PET-MAD-S 1.6 (machine-learned potential) predicts that Y5AgS4 (C2/m) has a Hill-averaged shear modulus G_H of 33.56 GPa, a Young's modulus (Voigt–Reuss–Hill average) of 88.41 GPa, a highest zone-center phonon frequency of the computed cell of 270.1 cm⁻¹, a ν_H of 0.317, a polycrystalline longitudinal elastic wave velocity v_l of 4.962 km s⁻¹ and a polycrystalline transverse sound velocity of 2.568 km s⁻¹. LDA gives the (1 1 0) facet of RhPtGe (F-43m) (4.1 Å film) a density of states within about 0.2 eV of the Fermi energy of 1.141 states/eV per atom. PBEsol gives Sc6CuSe2 (P-62m) a ΔH_f of -0.8 eV per atom. PBEsol gives the (1 1 0) facet of galena (PbS) (Fm-3m) (6.3 Å film) a surface energy σ of 0.7 J/m². PET-OMat-S (machine-learned potential) predicts that Au9Cu (P2/m) (remark: doubtful) has a cell volume per atom of 17 Å^3/atom. HSE06 gives NaAg2Cl3 (I4/mmm) a calculated band gap of 2.9 eV. mBEEF predicts that the (1 0 1) facet of MgSc5Pt4 (P4/mmm) (9.8 Å film) (remark: doubtful: it includes the strain energy of another functional's geometry) has a surface energy σ of 1.7 J/m². PET-OMat-S (machine-learned potential) predicts that Zr_{Lu} in LuCo3B2 (P6/mmm) (1 in 6) has an energy of substitution of -0.2 eV. PBEsol predicts that the (11-20) surface of Co2PdNi4 (R-3m) (6.3 Å film) has a net magnetization of 1.0 μB/atom. PBEsol predicts that the (1 1 0) facet of Sc4AgCu (P4/mmm) (6.9 Å film) has a surface energy σ of 1.2 J/m². optB88-vdW gives Sb_{Rh} in NbRh (P4/mmm) (1 in 16) a density of states within about 0.4 eV of the Fermi energy of 0.788 states/eV per atom. TASK gives the (0 0 1) facet of CaMgAuAl (C2/m) (7.6 Å film) a density of states within about 0.2 eV of the Fermi energy of 0.409 states/eV per atom. HSE06 gives the (1 0 0) facet of okayamalite (Ca2B2SiO7) (3.5 Å film) a calculated band gap of 5.5 eV. HISS gives a 2D sheet of USbAsO6 (Cm) (2 layers) (remark: doubtful) an electron affinity of 2.9 eV. revTPSS gives TiAlIr2Co8 (P-4m2) (remark: doubtful: it includes the strain energy of another functional's geometry) an energy relative to the composition-weighted average of TiIrCo4 and AlIrCo4 in their F-43m forms of 1.120 meV/atom. PBEsol gives the (11-20) facet of Ag2PdSn (P-6m2) (6.0 Å film) a surface energy σ of 0.8 J/m². r2SCAN+D3(BJ)-ATM gives Sn5Te6 (C2/m) a ΔH_f of -0.2 eV per atom. LDA predicts that the (1 0 0) facet of Hf3Zr2Ti2N7 (C2/m) (9.8 Å film) has a vacuum work function of 3.1 eV. PBEsol predicts that the (11-20) surface of Hf4AuZnN2 (P-6m2) (4.8 Å film) has a vacuum work function of 3.7 eV. r2SCAN gives the (1 0 0) facet of Fe3Ir8 (C2/m) (8.1 Å film) a density of states within about 0.2 eV of the Fermi energy of 0.937 states/eV per atom, a degree of spin polarisation around E_F of 3.25 % and a largest local spin magnetic moment μ_spin of 3.190 μB. r2SCAN predicts that the (1 0 0) facet of stannite Cu2HgGeS4 (10.9 Å film) has a mean nearest-neighbor separation of 2.321 angstrom, a distance between the top and bottom atomic planes of the slab of 11.16 angstrom and a smallest interatomic separation of 2.168 angstrom. PBEsol gives the (11-20) surface of BaGdO2 (R-3m) (7.1 Å film) a net magnetization of 1.7 μB/atom. r2SCAN+SOC predicts that the (1 1 0) facet of Ba3Ga2 (C2/c) (6.1 Å film) has a density of states within about 0.2 eV of the Fermi energy of 0.910 states/eV per atom. r2SCAN predicts that Al_{Pb} (site 1 of 2) in Pb2HfSnO6 (R3) (1 in 6) has an average bond length at the dopant site (6 nearest neighbors) of 1.991 angstrom and a volumetric strain based on volume per atom of -2.601 %. r2SCAN+D4 gives the (11-20) facet of CuInO3 (R3m) (6.8 Å film) an electron affinity of 5.6 eV. PET-OMAD-S (machine-learned potential) gives Nb8Pd (Fmmm) a lowest ω_opt(Γ) (< 0 if imaginary) of 100.3 cm⁻¹. PET-OMat-S (machine-learned potential) gives Y2MnAsO8 (I-4m2) a lowest ω_opt(Γ) (< 0 if imaginary) of 106.3 cm⁻¹. HISS predicts that Cl_{O} in kusachiite (Bi2CuO4) (1 in 16) (remark: not the ground state) has a calculated occupied-unoccupied gap of 1.197 eV, a total spin magnetic moment of the cell of 3 μB and a largest local spin magnetic moment μ_spin of 0.764 μB. HISS gives the (1 1 0) facet of Sr2PdNiAs4 (Amm2) (7.8 Å film) a density of states within about 0.2 eV of the Fermi energy of 0.344 states/eV per atom. LDA gives a sheet of Lu2CCl2 (R-3m) (1 layer) a reciprocal of the direction-averaged inverse hole effective mass of 0.700 m_e. LDA predicts that Sn_{Ir} in Ca4IrO6 (R-3c) (1 in 4) (remark: doubtful: it includes the strain energy of another functional's geometry) has an energy of substitution of -1.7 eV. HSE06 predicts that the (0 0 1) facet of In6GaBi2 (C2/m) (7.9 Å film) has a density of states within about 0.2 eV of the Fermi energy of 0.373 states/eV per atom.